At the LC-ωPBE-D3(BJ)/SMD//B3LYP-D4 level, the aqueous cleavage of the Si-H bond of Si(SiH3)3-H (a cluster model of silicon) by water (helped by NH3) (3 further explicit waters, etchant at 1 mol/L, associative path) (remark: this method missed its lab check) shows a ΔG(separated reactants → reactant complex) at 25 °C of 28.0 kJ mol⁻¹, a Gibbs free energy difference ΔG at 25 °C of transition state 1 (Si-O formation accompanied by H transfer) with respect to the sum of the isolated reactants of 83.3 kJ mol⁻¹, a ΔG(separated reactants → intermediate adduct) at 25 °C of 75.3 kJ mol⁻¹, a Gibbs energy ΔG of the second TS (silicon–hydrogen bond cleavage and 2 hydrogen transfers) relative to the separate reactants at 25 °C of 105.1 kJ mol⁻¹ and a Gibbs energy ΔG of the post-reactive complex relative to the reactants at infinite separation (25 °C) of -18.2 kJ mol⁻¹.

According to r2SCAN-D4/SMD//B3LYP-D4, the aqueous cleavage of the Si-Si bond of Si(SiH3)F2-SiH3 (a cluster model of silicon) by two HF (3 further explicit waters, etchant at 1 mol/L, its parts already together, associative path) (remark: this method missed its lab check) has a ΔG(separated reactants → reactant complex) at 25 °C of 21.0 kJ mol⁻¹, a free energy of the Si–F bond-forming transition state TS1 relative to the isolated reactants at 25 °C of 24.0 kJ mol⁻¹, a ΔG(separated reactants → intermediate adduct) at 25 °C of 22.3 kJ mol⁻¹, a Gibbs free energy change from the separate reactants to transition state 2 (Si–Si bond rupture with 3 H transfers) at 25 °C of 83.2 kJ mol⁻¹ and a Gibbs energy ΔG of the post-reactive complex relative to the reactants at infinite separation (25 °C) of -113.0 kJ mol⁻¹.

At the ωB97M-V/C-PCM//B3LYP-D4 level, OH⁻ attack in aqueous solution that breaks the Si–Si bond of SiHF-Si on a (100)-type edge of a ten-atom silicon cage passivated with hydrogen (associative pathway, 3 additional explicit waters, etchant concentration 1 mol/L) (remark: this method missed its lab check) shows a ΔG(separated reactants → reactant complex) at 25 °C of 38.6 kJ mol⁻¹, a Gibbs free energy of the first intermediate (adduct) relative to the separated reactants at 25 °C of -29.8 kJ mol⁻¹, a ΔG(IM2) relative to isolated reactants (bond cleaved, new group on central atom, T = 25 °C) of -31.5 kJ mol⁻¹, a free energy of the H-transfer transition state TS3 relative to the isolated reactants at 25 °C of -18.4 kJ mol⁻¹ and a Gibbs energy ΔG of the post-reactive complex relative to the reactants at infinite separation (25 °C) of -98.0 kJ mol⁻¹.

At the LC-ωPBE-D3(BJ)/SMD//B3LYP-D4 level, the aqueous cleavage of the Si-O bond of Si(OSiH3)(OH)F-OSiH3 (a cluster model of SiO2) by OH⁻ (3 further explicit waters, etchant at 1 mol/L, associative path) (remark: this method missed its lab check) shows a ΔG(separated reactants → reactant complex) at 25 °C of -24.4 kJ mol⁻¹, a free energy of the Si–O bond-forming transition state TS1 relative to the isolated reactants at 25 °C of 39.9 kJ mol⁻¹, a ΔG(separated reactants → intermediate adduct) at 25 °C of -21.1 kJ mol⁻¹, a G<sub>rel</sub>(TS2) at 25 °C (Si–O bond rupture, isolated reactants = 0) of 17.1 kJ mol⁻¹ and a Gibbs energy ΔG of the post-reactive complex relative to the reactants at infinite separation (25 °C) of -20.0 kJ mol⁻¹.

At the r2SCAN-D4/SMD//B3LYP-D4 level, the aqueous cleavage of the Si-Si bond of SiH2(SiH3)-SiH3 (a cluster model of silicon) by F⁻ (no further explicit waters, etchant at 1 mol/L) (remark: this method missed its lab check; with so few waters the separated reactants lie too high, so the etchant seems too reactive) shows a ΔG(separated reactants → reactant complex) at 25 °C of 14.6 kJ mol⁻¹ and a Gibbs energy ΔG of the post-reactive complex relative to the reactants at infinite separation (25 °C) of 15.7 kJ mol⁻¹.

According to PBE0-D3(BJ)/SMD//B3LYP-D4, Si–O bond cleavage by aqueous OH⁻ in the low-k organosilicate cluster model Si(CH<sub>3</sub>)(OH)<sub>2</sub>-OSiH<sub>3</sub> (associative pathway, 3 additional explicit waters, etchant concentration 1 mol/L) (remark: this method missed its lab check) has a ΔG(separated reactants → reactant complex) at 25 °C of -15.6 kJ mol⁻¹, a free energy of the Si–O bond-forming transition state TS1 relative to the isolated reactants at 25 °C of 54.3 kJ mol⁻¹, a ΔG(separated reactants → intermediate adduct) at 25 °C of 33.6 kJ mol⁻¹, a G<sub>rel</sub>(TS2) at 25 °C (Si–O bond rupture, isolated reactants = 0) of 43.2 kJ mol⁻¹ and a Gibbs energy ΔG of the post-reactive complex relative to the reactants at infinite separation (25 °C) of -17.4 kJ mol⁻¹.

According to DLPNO-CCSD(T)/CBS//B3LYP-D4 plus ωB97M-V/SMD solvation, Si-O bond breaking by F⁻(aq) in SiO<sub>2</sub> modeled as a Si(OH)<sub>2</sub>F-OSiH<sub>3</sub> cluster (associative pathway, 3 additional explicit waters, etchant concentration 1 mol/L) (remark: this method missed its lab check) has a ΔG(separated reactants → reactant complex) at 25 °C of 14.9 kJ mol⁻¹, a free energy of the Si–F bond-forming transition state TS1 relative to the isolated reactants at 25 °C of 28.6 kJ mol⁻¹, a ΔG(separated reactants → intermediate adduct) at 25 °C of 2.9 kJ mol⁻¹, a G<sub>rel</sub>(TS2) at 25 °C (Si–O bond rupture, isolated reactants = 0) of 64.5 kJ mol⁻¹ and a Gibbs energy ΔG of the post-reactive complex relative to the reactants at infinite separation (25 °C) of 12.1 kJ mol⁻¹.

At the ωB97M-V/SMD//B3LYP-D4 level, the cleavage of the Si-N bond in SiH(NH<sub>2</sub>)<sub>2</sub>-NHSiH<sub>3</sub> (a model cluster for hydrogen-rich silicon nitride or polysilazane) by aqueous HF (associative pathway, 3 additional explicit waters, etchant concentration 1 mol/L) (remark: this method missed its lab check) shows a ΔG(separated reactants → reactant complex) at 25 °C of 8.9 kJ mol⁻¹, a free energy of the Si–F bond-forming transition state TS1 relative to the isolated reactants at 25 °C of 12.3 kJ mol⁻¹, a Gibbs free energy of the first intermediate (adduct) relative to the separated reactants at 25 °C of -50.3 kJ mol⁻¹, a relative free energy at 25 °C of the adduct formed as the second intermediate, with the sum of the isolated reactants set to zero of -0.9 kJ mol⁻¹, a ΔG‡ of TS3 for Si–O formation with H transfer at 25 °C, measured from the separated reactants of 15.4 kJ mol⁻¹ and a Gibbs free energy of the third intermediate (adduct) relative to the separated reactants at 25 °C of -63.6 kJ mol⁻¹.

According to LC-ωPBE-D3(BJ)/SMD//B3LYP-D4, In-N bond breaking by H2O in the water-solvated In(OH)<sub>2</sub>(H<sub>2</sub>O)-NH<sub>2</sub> cluster model of InN (microsolvated by 3 additional waters, hydrolysis in pure water) (remark: this method missed its lab check; includes the metal's uptake of water; the metal may hold too few waters) has a ΔG(separated reactants → reactant complex) at 25 °C of 1.4 kJ mol⁻¹, a Gibbs energy of activation Δ‡G from separated reactants (indium–nitrogen bond cleavage, T = 25 °C) of 42.7 kJ mol⁻¹ and a Gibbs energy ΔG of the post-reactive complex relative to the reactants at infinite separation (25 °C) of 16.2 kJ mol⁻¹.

At the r2SCAN-D4/SMD//B3LYP-D4 level, the aqueous cleavage of the Ga-N bond of Ga(OH)2(H2O)-NHGa(OH)2(H2O) (a cluster model of GaN) by H2O2 (keeping its O-O bond) (3 further explicit waters, etchant at 1 mol/L, a path on which the metal first binds the new group) (remark: this method missed its lab check; includes the metal's uptake of water; the metal may hold too few waters; forms with a further bridge, which can be much lower, were left out) shows a ΔG(separated reactants → reactant complex) at 25 °C of -16.3 kJ mol⁻¹, a Gibbs free energy difference ΔG at 25 °C of transition state 1 (Ga-O formation accompanied by H transfer) with respect to the sum of the isolated reactants of 13.2 kJ mol⁻¹, a ΔG(separated reactants → intermediate) at 25 °C, with the bond still intact and a new ligand other than water on the metal of -12.3 kJ mol⁻¹, a G<sub>rel</sub>(TS2) at 25 °C (Ga–N bond rupture, isolated reactants = 0) of 52.6 kJ mol⁻¹ and a Gibbs energy ΔG of the post-reactive complex relative to the reactants at infinite separation (25 °C) of -25.2 kJ mol⁻¹.

At the ωB97M-V/C-PCM//B3LYP-D4 level, the aqueous cleavage of the Ge-Ge bond of GeH2(GeH3)-GeH3 (a cluster model of germanium) by F⁻ with NH4⁺ (3 further explicit waters, etchant at 1 mol/L, its parts already together, direct path with no adduct) (remark: this method missed its lab check) shows a ΔG(separated reactants → reactant complex) at 25 °C of 44.5 kJ mol⁻¹, a Gibbs energy of the first intermediate relative to the separated reactants (with the bond broken and a new group on the center, 25 °C) of 137.1 kJ/mol, a ΔG(IM2) relative to isolated reactants (bond cleaved, new group on central atom, T = 25 °C) of 141.3 kJ mol⁻¹, a free energy of the H-transfer transition state TS3 relative to the isolated reactants at 25 °C of 150.8 kJ mol⁻¹ and a Gibbs energy ΔG of the post-reactive complex relative to the reactants at infinite separation (25 °C) of 69.5 kJ mol⁻¹.

According to ωB97M-V/C-PCM//B3LYP-D4, the aqueous cleavage of the Zn-O bond of Zn(OH)(H2O)2-OZn(OH)(H2O)2 (a cluster model of an oxide of In, Ga, Zn or Sn, such as IGZO or ITO) by H2O2 (keeping its O-O bond) (1 M etchant, 3 more waters treated explicitly, bond from the metal to the incoming group forms first) (remark: this method missed its lab check; includes the metal's uptake of water; the metal may hold too few waters; forms with a further bridge, which can be much lower, were left out) has a ΔG(separated reactants → reactant complex) at 25 °C of -16.8 kJ mol⁻¹, a G<sub>rel</sub> of the 1st TS (Zn–O formation with 2-fold H transfer, 25 °C, separated reactants as reference) of 2.0 kJ mol⁻¹, a ΔG(separated reactants → intermediate) at 25 °C, with the bond still intact and a new ligand other than water on the metal of -9.1 kJ mol⁻¹, a G<sub>rel</sub>(TS2) at 25 °C (Zn–O bond rupture, isolated reactants = 0) of 11.1 kJ mol⁻¹ and a Gibbs energy ΔG of the post-reactive complex relative to the reactants at infinite separation (25 °C) of 6.8 kJ mol⁻¹.

At the r2SCAN-D4/SMD//B3LYP-D4 level, Sn–O bond cleavage in Sn(OH)<sub>3</sub>-OSn(OH)<sub>2</sub>CH<sub>3</sub> (tin-oxo photoresist cluster model) by HCl in aqueous solution (with 3 extra waters treated explicitly, 1 mol L⁻¹ preassembled etchant, metal first coordinates the incoming group) (remark: this method missed its lab check; includes the metal's uptake of water; the metal may hold too few waters; forms with a further bridge, which can be much lower, were left out) shows a ΔG(separated reactants → reactant complex) at 25 °C of -57.7 kJ mol⁻¹, a free energy of the Sn–Cl bond-forming transition state TS1 relative to the isolated reactants at 25 °C of -41.4 kJ mol⁻¹, a ΔG(separated reactants → intermediate) at 25 °C, with the bond still intact and a new ligand other than water on the metal of -93.3 kJ mol⁻¹, a G<sub>rel</sub>(TS2) at 25 °C (Sn–O bond rupture, isolated reactants = 0) of -62.5 kJ mol⁻¹ and a Gibbs energy ΔG of the post-reactive complex relative to the reactants at infinite separation (25 °C) of -84.8 kJ mol⁻¹.

According to ωB97M-V/SMD//B3LYP-D4, water-induced Si–C bond rupture in a low-κ organosilicate modeled as a Si(OSiH<sub>3</sub>)(OH)<sub>2</sub>-CH<sub>3</sub> cluster in aqueous solution (associative reaction in pure water with 3 more waters included explicitly) (remark: this method missed its lab check) has a ΔG(separated reactants → reactant complex) at 25 °C of 13.3 kJ mol⁻¹, a Gibbs free energy of the first intermediate (adduct) relative to the separated reactants at 25 °C of 106.4 kJ mol⁻¹, a ΔG(separated reactants → TS2) at 25 °C with 2 H transfers in TS2 of 110.3 kJ mol⁻¹, a relative free energy at 25 °C of the adduct formed as the second intermediate, with the sum of the isolated reactants set to zero of 59.2 kJ mol⁻¹, a Gibbs energy of the third transition state relative to the separated reactants (Si-C breaks and 2 H transfers, 25 °C) of 199.3 kJ/mol and a Gibbs energy ΔG of the post-reactive complex relative to the reactants at infinite separation (25 °C) of -76.4 kJ mol⁻¹.

At the LC-ωPBE-D3(BJ)/SMD//B3LYP-D4 level, the aqueous cleavage of the Si-Si bond of Si(OSiH3)2(SiH3)-SiH3 (a cluster model of silicon under its native oxide) by HF (associative pathway, 3 additional explicit waters, etchant concentration 1 mol/L) (remark: this method missed its lab check) shows a ΔG(separated reactants → reactant complex) at 25 °C of 33.3 kJ mol⁻¹, a G<sub>rel</sub> of the 1st TS (Si–F formation with 2-fold H transfer, 25 °C, separated reactants as reference) of 51.5 kJ mol⁻¹, a ΔG(separated reactants → intermediate adduct) at 25 °C of 49.1 kJ mol⁻¹, a Gibbs free energy change from the separate reactants to transition state 2 (Si–Si bond rupture with 2 H transfers) at 25 °C of 91.1 kJ mol⁻¹ and a Gibbs energy ΔG of the post-reactive complex relative to the reactants at infinite separation (25 °C) of -91.7 kJ mol⁻¹.

According to ωB97M-V/SMD//B3LYP-D4, NH<sub>3</sub>-mediated W–O bond scission in the WO<sub>3</sub> model cluster WO<sub>2</sub>(OH)-OWO<sub>2</sub>OH in water (1 M etchant, 3 more waters treated explicitly, bond from the metal to the incoming group forms first) (remark: this method missed its lab check; includes the metal's uptake of water; the metal may hold too few waters; forms with a further bridge, which can be much lower, were left out) has a ΔG(separated reactants → reactant complex) at 25 °C of -46.8 kJ mol⁻¹, a Gibbs free energy difference ΔG at 25 °C of transition state 1 (W-N formation accompanied by H transfer) with respect to the sum of the isolated reactants of 22.8 kJ mol⁻¹, a ΔG(separated reactants → intermediate) at 25 °C, with the bond still intact and a new ligand other than water on the metal of -50.6 kJ mol⁻¹, a G<sub>rel</sub>(TS2) at 25 °C (W–O bond rupture, isolated reactants = 0) of 8.3 kJ mol⁻¹ and a Gibbs energy ΔG of the post-reactive complex relative to the reactants at infinite separation (25 °C) of -30.4 kJ mol⁻¹.

According to ωB97M-V/SMD//B3LYP-D4, the attack of HF<sub>2</sub>⁻(aq) that breaks the Al–O bond of Al(OH)<sub>2</sub>(H<sub>2</sub>O)-OSi(OH)<sub>3</sub> (a cluster representing aluminum silicate) (1 M etchant, 3 more waters treated explicitly, bond from the metal to the incoming group forms first) (remark: this method missed its lab check; includes the metal's uptake of water; the metal may hold too few waters; forms with a further bridge, which can be much lower, were left out) has a ΔG(separated reactants → reactant complex) at 25 °C of -10.3 kJ mol⁻¹, a Gibbs free energy difference ΔG at 25 °C of transition state 1 (Al-F formation accompanied by H transfer) with respect to the sum of the isolated reactants of 2.8 kJ mol⁻¹, a G(first intermediate) − G(separated reactants) at 25 °C (intermediate with the bond intact and a new non-water group on the metal) of -48.3 kJ mol⁻¹, a Gibbs free energy change ΔG on going from the separated reactants to the second TS (Al–F bond formation) at 25 °C of -25.4 kJ mol⁻¹, a Gibbs free energy change at 25 °C from the separated reactants to the second intermediate, with the bond intact and a new non-water ligand on the metal center of -85.0 kJ mol⁻¹ and a ΔG(TS3, 3 H transfers) vs. separated reactants at 25 °C of -25.4 kJ mol⁻¹.

At the ωB97M-V/SMD//B3LYP-D4 level, the aqueous cleavage of the B-O bond of [B(OH)3-OSiH3]⁻ (a cluster model of borosilicate glass) by HF with H3O⁺ (3 further explicit waters, etchant at 1 mol/L, its parts already together, dissociative path) (remark: this method missed its lab check) shows a ΔG(separated reactants → reactant complex) at 25 °C of -34.7 kJ mol⁻¹, a Gibbs energy of the first transition state relative to the separated reactants (B-O breaks, 25 °C) of -8.1 kJ/mol, a relative Gibbs free energy of the intermediate at 25 °C (bond broken and not replaced, separated reactants = 0) of -48.8 kJ mol⁻¹, a ΔG(TS2, B–F formation + H transfer) vs. separated reactants at 25 °C of -18.6 kJ mol⁻¹ and a Gibbs energy ΔG of the post-reactive complex relative to the reactants at infinite separation (25 °C) of -48.3 kJ mol⁻¹.

At the ωB97M-V/C-PCM//B3LYP-D4 level, the aqueous cleavage of the Si-Si bond of Si(SiH3)(OH)2-SiH3 (a cluster model of silicon) by F⁻ (3 further explicit waters, etchant at 1 mol/L, associative path) (remark: this method missed its lab check) shows a ΔG(separated reactants → reactant complex) at 25 °C of 10.8 kJ mol⁻¹, a free energy of the Si–F bond-forming transition state TS1 relative to the isolated reactants at 25 °C of 36.6 kJ mol⁻¹, a Gibbs free energy of the first intermediate (adduct) relative to the separated reactants at 25 °C of 21.6 kJ mol⁻¹, a G<sub>rel</sub> of the second TS (Si–Si bond rupture, 25 °C, zero at the isolated reactants) of 31.2 kJ mol⁻¹, a ΔG(IM2) relative to isolated reactants (bond cleaved, new group on central atom, T = 25 °C) of 11.2 kJ mol⁻¹ and a free energy of the H-transfer transition state TS3 relative to the isolated reactants at 25 °C of 14.0 kJ mol⁻¹.

At the PBE0-D3(BJ)/SMD//B3LYP-D4 level, the aqueous cleavage of the Si-H bond of Si(SiH3)(CH3)(OH)-H (a cluster model of silicon with carbon) by F⁻ (associative pathway, 3 additional explicit waters, etchant concentration 1 mol/L) (remark: this method missed its lab check) shows a ΔG(separated reactants → reactant complex) at 25 °C of 18.2 kJ mol⁻¹, a Gibbs free energy of the first intermediate (adduct) relative to the separated reactants at 25 °C of 51.3 kJ mol⁻¹, a G<sub>rel</sub>(TS2) at 25 °C (Si–H bond rupture, isolated reactants = 0) of 80.5 kJ mol⁻¹, a ΔG(IM2) relative to isolated reactants (bond cleaved, new group on central atom, T = 25 °C) of 62.8 kJ mol⁻¹ and a Gibbs energy ΔG of the post-reactive complex relative to the reactants at infinite separation (25 °C) of -46.4 kJ mol⁻¹.

According to PBE0-D3(BJ)/SMD//B3LYP-D4, the aqueous cleavage of the B-O bond of B(OH)2-OPO(OH)2 (a cluster model of borophosphosilicate glass) by HF (3 further explicit waters, etchant at 1 mol/L, associative path) (remark: this method missed its lab check) has a ΔG(separated reactants → reactant complex) at 25 °C of -11.8 kJ mol⁻¹, a Gibbs free energy difference ΔG at 25 °C of transition state 1 (B-F formation accompanied by H transfer) with respect to the sum of the isolated reactants of 21.6 kJ mol⁻¹, a ΔG(separated reactants → intermediate adduct) at 25 °C of -21.0 kJ mol⁻¹, a G<sub>rel</sub>(TS2) at 25 °C (B–O bond rupture, isolated reactants = 0) of 1.2 kJ mol⁻¹ and a Gibbs energy ΔG of the post-reactive complex relative to the reactants at infinite separation (25 °C) of -21.8 kJ mol⁻¹.

According to LC-ωPBE-D3(BJ)/SMD//B3LYP-D4, Si-H cleavage by OH⁻(aq) in Si(SiH<sub>3</sub>)<sub>3</sub>-H (cluster model for Si) (associative pathway, 3 additional explicit waters, etchant concentration 1 mol/L) (remark: this method missed its lab check) has a ΔG(separated reactants → reactant complex) at 25 °C of 35.8 kJ mol⁻¹, a free energy of the Si–O bond-forming transition state TS1 relative to the isolated reactants at 25 °C of 60.1 kJ mol⁻¹, a ΔG(separated reactants → intermediate adduct) at 25 °C of 50.4 kJ mol⁻¹, a ΔG‡ of TS2 (Si–H scission with H transfer, 25 °C) measured from the separated reactants of 79.0 kJ mol⁻¹ and a Gibbs energy ΔG of the post-reactive complex relative to the reactants at infinite separation (25 °C) of -45.1 kJ mol⁻¹.

At the r2SCAN-D4/SMD//B3LYP-D4 level, the oxidation by aqueous H<sub>2</sub>O<sub>2</sub> of the Si–Si bond in silicon modeled as a SiH<sub>2</sub>(OH)–SiF<sub>3</sub> cluster (3 additional explicit water molecules, 1 M etchant, stepwise oxidation) (remark: this method missed its lab check) shows a ΔG(separated reactants → reactant complex) at 25 °C of 17.3 kJ mol⁻¹, a Gibbs free energy difference ΔG at 25 °C of transition state 1 (Si-O formation accompanied by H transfer) with respect to the sum of the isolated reactants of 9.0 kJ mol⁻¹, a Gibbs free energy of the intermediate (bond intact) relative to the separated reactants at 25 °C of 10.7 kJ mol⁻¹, a free energy of the second transition state (Si–O bond forming, Si–Si and O–O bonds breaking, hydrogen transfer) with respect to the isolated reactants at 25 °C of 1.0 kJ mol⁻¹ and a Gibbs energy ΔG of the post-reactive complex relative to the reactants at infinite separation (25 °C) of -562.0 kJ mol⁻¹.

At the LC-ωPBE-D3(BJ)/SMD//B3LYP-D4 level, H<sub>3</sub>O⁺-promoted hydrolysis of the B-F bond of [B(OH)<sub>3</sub>-F]⁻ in water (dissociative reaction path, 1 M etchant, 3 added explicit waters) (remark: this method missed its lab check) shows a ΔG(separated reactants → reactant complex) at 25 °C of -8.3 kJ mol⁻¹, a Gibbs energy of the first transition state relative to the separated reactants (B-F breaks and H transfer, 25 °C) of 35.4 kJ/mol, a relative Gibbs free energy of the intermediate at 25 °C (bond broken and not replaced, separated reactants = 0) of -4.5 kJ mol⁻¹, a ΔG(TS2, B–O formation + H transfer) vs. separated reactants at 25 °C of 27.8 kJ mol⁻¹ and a Gibbs energy ΔG of the post-reactive complex relative to the reactants at infinite separation (25 °C) of 13.6 kJ mol⁻¹.

At the LC-ωPBE-D3(BJ)/SMD//B3LYP-D4 level, the solution-phase oxidation by HO<sub>2</sub>⁻ of the Ge–Si linkage in GeH<sub>2</sub>(SiH<sub>3</sub>)–SiH<sub>3</sub> (a cluster mimicking SiGe, with water as solvent) (3 additional explicit water molecules, 1 M etchant, stepwise oxidation) (remark: this method missed its lab check) shows a ΔG(separated reactants → reactant complex) at 25 °C of 14.7 kJ mol⁻¹, a free energy of the Si–O bond-forming transition state TS1 relative to the isolated reactants at 25 °C of 38.3 kJ mol⁻¹, a Gibbs free energy of the intermediate (bond intact) relative to the separated reactants at 25 °C of 25.7 kJ mol⁻¹, a Gibbs energy of the second transition state relative to the separated reactants (Ge-O forms, Ge-Si breaks and O-O breaks, 25 °C) of 68.6 kJ/mol and a Gibbs energy ΔG of the post-reactive complex relative to the reactants at infinite separation (25 °C) of -411.6 kJ mol⁻¹.

According to DLPNO-CCSD(T)/CBS//B3LYP-D4 plus ωB97M-V/SMD solvation, H<sub>3</sub>O⁺-assisted hydrolysis of Si(CH<sub>3</sub>)<sub>2</sub>(OH)–CH<sub>3</sub> (a cluster mimicking low-k organosilica) at the Si–C bond in water (dissociative reaction path, 1 M etchant, 3 added explicit waters) (remark: this method missed its lab check; probably too high, as the hydronium must stay beside the bond) has a ΔG(separated reactants → reactant complex) at 25 °C of 32.3 kJ mol⁻¹, a Gibbs energy of the first transition state relative to the separated reactants (Si-C breaks and 2 H transfers, 25 °C) of 169.7 kJ/mol, a Gibbs energy of the first intermediate relative to the separated reactants (with the bond broken and nothing in its place, 25 °C) of 121.6 kJ/mol, a Gibbs free energy of the second intermediate (bond cleaved, nothing in its place) relative to the separated reactants at 25 °C of 122.2 kJ mol⁻¹ and a Gibbs energy ΔG of the post-reactive complex relative to the reactants at infinite separation (25 °C) of -60.4 kJ mol⁻¹.

According to ωB97M-V/C-PCM//B3LYP-D4, the aqueous cleavage of the Mo-O bond of MoO2(OH)-OMoO2OH (a cluster model of MoO3) by acid hydrolysis with H3O⁺ (3 further explicit waters, etchant at 1 mol/L, hydrolysis) (remark: this method missed its lab check; probably too high, as the hydronium must stay beside the bond; includes the metal's uptake of water; the metal may hold too few waters; forms with a further bridge, which can be much lower, were left out) has a ΔG(separated reactants → reactant complex) at 25 °C of 42.3 kJ mol⁻¹ and a Gibbs energy ΔG of the post-reactive complex relative to the reactants at infinite separation (25 °C) of 68.4 kJ mol⁻¹.

At the LC-ωPBE-D3(BJ)/SMD//B3LYP-D4 level, the aqueous cleavage of the Si-O bond of Si(CH2NH2)(OH)2-OSiH3 (a cluster model of a low-k film or a silane's monolayer) by acid hydrolysis with H3O⁺ (associative pathway, 3 additional explicit waters, etchant concentration 1 mol/L) (remark: this method missed its lab check) shows a ΔG(separated reactants → reactant complex) at 25 °C of -57.1 kJ mol⁻¹, a ΔG(separated reactants → intermediate adduct) at 25 °C of 8.6 kJ mol⁻¹ and a Gibbs energy ΔG of the post-reactive complex relative to the reactants at infinite separation (25 °C) of -43.5 kJ mol⁻¹.

According to r2SCAN-D4/SMD//B3LYP-D4, the splitting of the Si–Si linkage in Si(SiH<sub>3</sub>)(OH)<sub>2</sub>-SiH<sub>3</sub> (a molecular model of silicon) by the combined action of two HF in water (microsolvated by 3 additional H2O, c(preassociated etchant) = 1 mol/L, associative path) (remark: this method missed its lab check) has a ΔG(separated reactants → reactant complex) at 25 °C of 18.7 kJ mol⁻¹, a G<sub>rel</sub> of the 1st TS (Si–F formation with 3-fold H transfer, 25 °C, separated reactants as reference) of 51.0 kJ mol⁻¹, a ΔG(separated reactants → intermediate adduct) at 25 °C of 37.9 kJ mol⁻¹, a Gibbs free energy change from the separate reactants to transition state 2 (Si–Si bond rupture with 3 H transfers) at 25 °C of 71.8 kJ mol⁻¹ and a Gibbs energy ΔG of the post-reactive complex relative to the reactants at infinite separation (25 °C) of -103.4 kJ mol⁻¹.

At the r2SCAN-D4/SMD//B3LYP-D4 level, SiHF-Si bond cleavage on model Si(100) (edge of a Si10 cage, H caps, etchant: F⁻, solvent: water) (associative pathway, 3 additional explicit waters, etchant concentration 1 mol/L) (remark: this method missed its lab check) shows a ΔG(separated reactants → reactant complex) at 25 °C of 32.8 kJ mol⁻¹, a Gibbs free energy of the first intermediate (adduct) relative to the separated reactants at 25 °C of 7.6 kJ mol⁻¹, a ΔG(IM2) relative to isolated reactants (bond cleaved, new group on central atom, T = 25 °C) of 40.8 kJ mol⁻¹, a free-energy change at 25 °C on going from the isolated reactants to the third transition state (formation of the Si-O bond) of 50.1 kJ mol⁻¹, a relative free energy ΔG of the bond-cleaved intermediate Int3 bearing a new group on the centre at 25 °C (separated reactants taken as zero) of 40.9 kJ mol⁻¹ and a ΔG<sub>TS4</sub> relative to the sum of the isolated reactants (H transfer, T = 25 °C) of 37.7 kJ mol⁻¹.

At the ωB97M-V/SMD//B3LYP-D4 level, the aqueous cleavage of the Si-O bond of Si(OH)3-OSiH3 (a cluster model of SiO2) by water (3 further explicit waters, in pure water, associative path) (remark: this method missed its lab check) shows a ΔG(separated reactants → reactant complex) at 25 °C of 11.1 kJ mol⁻¹, a Gibbs free energy of the first intermediate (adduct) relative to the separated reactants at 25 °C of 54.8 kJ mol⁻¹, a relative free energy at 25 °C of the adduct formed as the second intermediate, with the sum of the isolated reactants set to zero of 85.5 kJ mol⁻¹, a Gibbs free energy of the third intermediate (adduct) relative to the separated reactants at 25 °C of 73.9 kJ mol⁻¹, a Gibbs free energy of the fourth transition state (Si-O bond cleavage) relative to the separated reactants at 25 °C of 74.8 kJ mol⁻¹ and a Gibbs energy ΔG of the post-reactive complex relative to the reactants at infinite separation (25 °C) of 24.5 kJ mol⁻¹.

At the r2SCAN-D4/SMD//B3LYP-D4 level, the aqueous cleavage of the Si-Si bond of Si(BH3⁻)(SiH3)(OH)-SiH3 (a cluster model of silicon with boron) by water (3 further explicit waters, in pure water, direct path with no adduct) (remark: this method missed its lab check) shows a ΔG(separated reactants → reactant complex) at 25 °C of 11.9 kJ mol⁻¹, a Gibbs free energy of the first transition state (Si-O bond formation and Si-Si bond cleavage) relative to the separated reactants at 25 °C of 113.3 kJ mol⁻¹, a Gibbs free energy of the intermediate (bond cleaved, new group on the central atom) relative to the separated reactants at 25 °C of 88.4 kJ mol⁻¹ and a Gibbs energy ΔG of the post-reactive complex relative to the reactants at infinite separation (25 °C) of -70.1 kJ mol⁻¹.